Computed values

| Compound | Case | Theory | Remark | Charged-state formation energy (q = -1) [eV] |
|---|---|---|---|---|
| interstitial F in amorphous InGaZnO4 of low density (5.24 g/cm³) | at a site where it rests at charge -1 as a fluoride ion, with F bonded to Ga at 2.11 Å, In at 2.17 Å, In at 2.25 Å, Fermi level at the conduction band minimum, against ½F2 | DD-PBE0 | a learned potential made the glass; not checked against measurements; one site in one model | -3.39 |